Computed values

When a sheet of GaIn₃Se₄ (#6) (number of layers: 2) is calculated with PBE+D3(BJ), the mean distance to the nearest neighbour is 2.587 Å, the height between the outermost atoms is 13.61 Å and the mean spacing of the layers is 8.253 Å.
When a Pb₅SSe₄(100) slab (#71) (4.4 Å slab) is calculated with DFT (PBE), the mean distance to the nearest neighbour is 2.824 Å, the distance between the film's outermost nuclei is 1.970 Å and the shortest distance between two atoms is 2.732 Å.
When a sheet of Se₂Ta (#194) (number of layers: 5) is calculated with PBE+D3(BJ), the mean distance to the nearest neighbour is 2.595 Å, the height between the outermost atoms is 28.78 Å and the mean spacing of the layers is 6.352 Å.
We ran DFT (r2SCAN) on a beta-BMo(001) slab (#63) (10.7 Å slab) and found that its mean distance to the nearest neighbour is 2.050 Å, its distance between the film's outermost nuclei is 9.175 Å and its shortest distance between two atoms is 1.789 Å.
We ran DFT (r2SCAN) on a Br₆CdCs₂Mg(101̄0) slab (#164) (13.1 Å slab) and found that its mean distance to the nearest neighbour is 2.901 Å, its distance between the film's outermost nuclei is 11.05 Å and its shortest distance between two atoms is 2.667 Å.
When the (100) surface of TiMoCo2Si2 (Pmn21) (3.6 Å film) is calculated with DFT (PBE), the mean distance to the nearest neighbour is 2.351 Å, the distance between the film's outermost nuclei is 2.554 Å and the shortest distance between two atoms is 2.317 Å.
We ran DFT (PBE) on a Bi₂CaMg₂(112̄0) slab (#164) (7.2 Å slab) and found that its mean distance to the nearest neighbour is 2.977 Å, its distance between the film's outermost nuclei is 5.250 Å and its shortest distance between two atoms is 2.900 Å.
We ran DFT (PBE) on a Co₂PdPt(110) slab (#47) (8.7 Å slab) and found that its mean distance to the nearest neighbour is 2.540 Å, its distance between the film's outermost nuclei is 6.668 Å and its shortest distance between two atoms is 2.456 Å.
We ran DFT (PBEsol) on a C54 Si₂Ti(001) slab (6.4 Å slab) and found that its mean distance to the nearest neighbour is 2.537 Å, its distance between the film's outermost nuclei is 4.316 Å and its shortest distance between two atoms is 2.519 Å.
We ran DFT (PBEsol) on the (11-20) surface of Pb3S2Se (P-3m1) (6.3 Å film) and found that its mean distance to the nearest neighbour is 2.871 Å, its distance between the film's outermost nuclei is 4.203 Å and its shortest distance between two atoms is 2.844 Å.
When an alpha-quartz GeO₂(0001) slab (5.8 Å slab) is calculated with DFT (PBE), the mean distance to the nearest neighbour is 1.711 Å, the distance between the film's outermost nuclei is 5.107 Å and the shortest distance between two atoms is 1.639 Å.
We ran PBE+D3(BJ) on a sheet of rhombohedral Bi₂Se₃ (#166) (number of layers: 2) and found that its mean distance to the nearest neighbour is 2.900 Å, its height between the outermost atoms is 16.55 Å and its mean spacing of the layers is 9.528 Å.